DFT results

| Formula | Symmetry | Theory | Result |
|---|---|---|---|
| orthorhombic BaSc<sub>2</sub>S<sub>4</sub> | No. 62 | r2SCAN meta-GGA | rms vibrational amplitude of S in the a direction at 298 K 0.086 Å; rms vibrational amplitude of S in the b direction at 298 K 0.082 Å; √⟨u_c²⟩ of S at 298 K 0.089 Å |
| MgB9N | R-3m | r2SCAN meta-GGA | √⟨u_c²⟩ of Mg at 298 K 0.076 Å; root mean square atomic displacement (Mg, ⊥ c, 298 K) 0.116 Å; √⟨u_c²⟩ of B at 298 K 0.058 Å; root mean square atomic displacement (B, ⊥ c, 298 K) 0.057 Å; √⟨u_c²⟩ of N at 298 K 0.063 Å; root mean square atomic displacement (N, ⊥ c, 298 K) 0.048 Å |
| monoclinic SrCa<sub>3</sub>IrO<sub>6</sub> | No. 5 | r2SCAN meta-GGA | rms vibrational amplitude of Ir in the a direction at 298 K 0.055 Å; rms vibrational amplitude of Ir in the b direction at 298 K 0.060 Å; √⟨u_c²⟩ of Ir at 298 K 0.058 Å; rms vibrational amplitude of O in the a direction at 298 K 0.083 Å; rms vibrational amplitude of O in the b direction at 298 K 0.094 Å; √⟨u_c²⟩ of O at 298 K 0.088 Å |
| BaSrMn2O6 | P63/mmc | r²SCAN+U | √⟨u_c²⟩ of O at 298 K 0.082 Å; root mean square atomic displacement (O, ⊥ c, 298 K) 0.082 Å |
| tetragonal Zn<sub>2</sub>SiSe<sub>4</sub> | No. 121 | r2SCAN meta-GGA | √⟨u_c²⟩ of Zn at 298 K 0.117 Å; root mean square atomic displacement (Zn, ⊥ c, 298 K) 0.112 Å; √⟨u_c²⟩ of Si at 298 K 0.088 Å; root mean square atomic displacement (Si, ⊥ c, 298 K) 0.098 Å; √⟨u_c²⟩ of Se at 298 K 0.105 Å; root mean square atomic displacement (Se, ⊥ c, 298 K) 0.099 Å |
| monoclinic SiP<sub>2</sub>O<sub>7</sub> (silicon pyrophosphate) | No. 14 | r2SCAN meta-GGA | rms vibrational amplitude of O in the a direction at 298 K 0.070 Å; rms vibrational amplitude of O in the b direction at 298 K 0.069 Å; √⟨u_c²⟩ of O at 298 K 0.071 Å |
| FeVO4 | Cmcm | r²SCAN+U | rms vibrational amplitude of Fe in the a direction at 298 K 0.077 Å; rms vibrational amplitude of Fe in the b direction at 298 K 0.076 Å; √⟨u_c²⟩ of Fe at 298 K 0.069 Å; rms vibrational amplitude of V in the a direction at 298 K 0.060 Å; rms vibrational amplitude of V in the b direction at 298 K 0.065 Å; √⟨u_c²⟩ of V at 298 K 0.072 Å |
| MnFe2Co3 | P4/mmm | r2SCAN meta-GGA | √⟨u_c²⟩ of Mn at 298 K 0.058 Å; root mean square atomic displacement (Mn, ⊥ c, 298 K) 0.058 Å; √⟨u_c²⟩ of Fe at 298 K 0.058 Å; root mean square atomic displacement (Fe, ⊥ c, 298 K) 0.057 Å; √⟨u_c²⟩ of Co at 298 K 0.057 Å; root mean square atomic displacement (Co, ⊥ c, 298 K) 0.057 Å |
| monoclinic LaAs<sub>2</sub>P | No. 6 | r2SCAN meta-GGA | rms vibrational amplitude of La in the a direction at 298 K 0.075 Å; rms vibrational amplitude of La in the b direction at 298 K 0.075 Å; √⟨u_c²⟩ of La at 298 K 0.084 Å; rms vibrational amplitude of As in the a direction at 298 K 0.101 Å; rms vibrational amplitude of As in the b direction at 298 K 0.098 Å; √⟨u_c²⟩ of As at 298 K 0.090 Å |
| Y2Be2FeSi2O10 | P21/c | r²SCAN+U | rms vibrational amplitude of O in the a direction at 298 K 0.069 Å; rms vibrational amplitude of O in the b direction at 298 K 0.077 Å; √⟨u_c²⟩ of O at 298 K 0.070 Å |
| orthorhombic NaCdPO<sub>4</sub> (sodium cadmium phosphate) | No. 62 | r2SCAN meta-GGA | rms vibrational amplitude of Na in the a direction at 298 K 0.135 Å; rms vibrational amplitude of Na in the b direction at 298 K 0.111 Å; √⟨u_c²⟩ of Na at 298 K 0.103 Å; rms vibrational amplitude of Cd in the a direction at 298 K 0.081 Å; rms vibrational amplitude of Cd in the b direction at 298 K 0.084 Å; √⟨u_c²⟩ of Cd at 298 K 0.090 Å |
| rhombohedral ZnAlPS | No. 160 | r2SCAN meta-GGA | √⟨u_c²⟩ of Zn at 298 K 0.093 Å; root mean square atomic displacement (Zn, ⊥ c, 298 K) 0.106 Å; √⟨u_c²⟩ of Al at 298 K 0.087 Å; root mean square atomic displacement (Al, ⊥ c, 298 K) 0.085 Å; √⟨u_c²⟩ of P at 298 K 0.085 Å; root mean square atomic displacement (P, ⊥ c, 298 K) 0.081 Å |